Relaxed structures from a DFT study of Ni on Mg's site in Mg3CdTe4 (P-43m)

They can include metastable forms and reference structures, such as a clean host or a free molecule. Learned potentials proposed many of the starting structures, and made any amorphous part.

A periodic cell (Cd6Mg17NiTe24, charge +1, net moment 3 μB), relaxed in DD-RSH-CAM with forces of up to 0.14 eV/Å left:
48
Lattice="6.4584 -6.4584 6.4584 6.4584 -6.4584 -6.4584 6.4584 12.9167 0" pbc="T T T"
Cd 6.438 -6.439 -6.421
Te 8.044 -4.768 -4.753
Te 11.315 -1.652 -4.811
Te 8.097 1.637 -4.777
Te 11.289 4.805 -4.799
Mg 9.677 6.46 -3.265
Mg 9.685 -6.466 -3.223
Ni 6.457 -3.23 -3.224
Mg 9.71 -0.032 -3.237
Mg 12.929 3.185 -3.235
Te 4.853 -4.775 -1.677
Te 8.038 -1.698 -1.692
Te 8.104 4.838 -1.655
Te 11.292 -4.857 -1.618
Te 14.567 -1.657 -1.641
Te 11.278 1.612 -1.645
Te 4.812 1.664 -1.621
Te 14.576 4.796 -1.637
Cd 6.511 -6.486 -0.001
Cd 13.008 -6.455 -0.008
Mg 3.218 -3.187 -0.003
Mg 9.698 -3.239 -0.019
Mg 16.153 -3.236 0.005
Cd 6.455 -0.014 -0.031
Cd 12.921 -0.017 -0.021
Mg 3.233 3.241 0.044
Mg 9.682 3.218 -0.038
Mg 16.144 3.17 0.014
Cd 6.461 6.46 -0.014
Te 8.107 -4.819 1.628
Te 4.818 -1.622 1.633
Te 11.263 -1.637 1.611
Te 8.104 1.613 1.599
Te 14.521 1.642 1.646
Te 11.26 4.843 1.592
Te 8.117 8.094 1.607
Te 11.307 -8.126 1.68
Mg 6.449 -3.228 3.225
Mg 12.896 -3.197 3.23
Mg 9.698 0.007 3.212
Mg 6.494 3.194 3.223
Mg 12.887 3.258 3.227
Mg 9.673 6.453 3.218
Mg 9.684 -6.446 3.28
Te 8.069 -8.066 4.833
Te 8.114 -1.662 4.817
Te 11.273 1.639 4.816
Te 11.277 8.087 4.811
